rhombohedral Cd2AsCl in No. 160, biaxially strained by +1.6% in the (0001) plane
functional: PBEsol
energy relative to the unstrained cell: 3.897 meV/atom
mean in-plane stress, positive in tension: 1.415 GPa

tungsten molybdenum selenide (WMoSe4), two-dimensional (2D) nanosheet, +0.75% in-plane uniaxial strain perpendicular to the shortest lattice vector
functional: PET-MAD-S 1.6 (machine-learned potential)
energy relative to the unstrained cell: 0.572 meV/atom
uniaxial stress, positive in tension: 0.777 N/m

In2GaN3 in P3m1, -1.5% biaxial strain in the (0001) plane
functional: GFN1-xTB (tight binding)
energy relative to the unstrained cell: 3.561 meV/atom
mean in-plane stress, positive in tension: -2.315 GPa

MgCdSSe in R3m, +1.2% uniaxial strain along [0001]
functional: PET-OMat-S (machine-learned potential)
energy relative to the unstrained cell: 0.818 meV/atom
uniaxial stress, positive in tension: 0.804 GPa